{"formula": "ordered AlP0.5As0.5", "sg": "No. 156", "case": "-1.6% [0001] uniaxial strain", "xc": "GFN1-xTB (tight binding)", "cell volume per atom [Å3/atom]": 21.2}
{"formula": "ordered In0.5Ga0.5N", "sg": "No. 156", "case": "P3m1 site ordering, fraction of unlike pairs = 38%", "xc": "MACE-MPA-0+D3(BJ) (machine-learned potential)", "E_f [eV atom⁻¹]": -0.27}
{"formula": "hexagonal LiO", "sg": "P63/mmc", "case": "+1% uniaxial strain along [11-20]", "xc": "DFT-r2SCAN", "remark": "doubtful", "hole effective mass mh* harmonically averaged over directions [mₑ]": 2.719}
{"formula": "cubic double perovskite MoNiSr2O6", "case": "+2% (001) biaxial strain, out-of-plane dimension fixed", "xc": "DFT-PBEsol", "net magnetization [Bohr magnetons per atom]": 0.20}